Computed values

At the LAK on r2SCAN geometries level, an O atom (bonded to 2 In and 1 Ga; 3.77 Å from the defect) at interstitial H (charge -1; as H on metal; nearest metals Zn at 1.6 Å, In at 1.8 Å, Ga at 2.5 Å, Zn at 3.0 Å and In at 3.2 Å) in amorphous InGaZnO4 cooled from the melt at 270 K/ps (remark: such values missed their lab check; a learned potential made the glass; usually not the lowest form at this charge) shows a quadrupole coupling C_Q of ¹⁷O of 4.06 MHz. At the r²SCAN level, a Ga atom (bonded to 4 O; 3.90 Å from the defect) at an O vacancy (charge +2; the missing O was bonded to 2 Ga and 1 Zn; nearest metals Zn at 2.2 Å, Ga at 2.3 Å, Ga at 2.3 Å, Ga at 3.0 Å and Ga at 3.2 Å) in amorphous In-Ga-Zn oxide (In:Ga:Zn = 1:2:1) (remark: not checked against measurements; a learned potential made the glass; without the cell's charged background, about 0.2 eV higher per unit of positive charge; with the core hole its sign may differ) shows an initial-state Ga 1s binding-energy shift (relative to its element's mean in the defect-free film) of 0.15 eV and an initial-state Ga 1s binding-energy shift (relative to the same atom without the defect) of 0.07 eV. According to r²SCAN, a Ga atom (bonded to 5 O; 3.81 Å from the defect) at interstitial H (charge -1; as a hydroxyl; nearest metals Ga at 2.4 Å, Ga at 2.4 Å, Zn at 2.9 Å, Ga at 2.9 Å and Ga at 3.3 Å) in amorphous gallium zinc oxide with an atomic Ga:Zn ratio of 5:1 (remark: such values missed their lab check; a learned potential made the glass; metals trap two of the electrons, and in HSE06 such forms are almost never as stable as charge +1) has a quadrupole coupling C_Q of ⁷¹Ga of 17.2 MHz and a field-gradient asymmetry η of 0.63. At the r2SCAN+rVV10 on rescaled rev-vdW-DF2 geometries level, one Nb-for-Si substitution 0.5 Å deep in tetragonal MoSi2(112) with Si termination (off-site relaxation of Nb) (remark: the same calculation in rev-vdW-DF2 missed its lab check on pure metals) shows a substitution energy (Nb taken from solid Nb, Si returned to solid Si) of 0.99 eV and a segregation energy (from the like site 4.4 Å deep, negative if this site is favored) of -0.68 eV.